{"compound": "Cs2LiLuCl6", "space_group": "R-3m", "method": "r²SCAN", "electron band mass [m₀]": 1.43}
{"compound": "PbSi2CGe2", "space_group": "#156", "method": "GGA-PBEsol", "remark": "doubtful: the cells may differ in a second way, such as a distortion that only some of them made, so their differences needn't come from the stated change", "mean atomic volume [Å^3/atom]": 18}
{"compound": "MgZnGe2O6", "space_group": "#146", "system": "+1.6% uniaxial deformation along [0001]", "method": "SevenNet-0 (machine-learned potential)", "strain energy [meV per atom]": 1.707, "tension-positive uniaxial stress [GPa]": 3.334}
{"compound": "K8SeS3", "space_group": "#221", "method": "PET-OMat-S (machine-learned potential)", "bulk elastic modulus [GPa]": 17}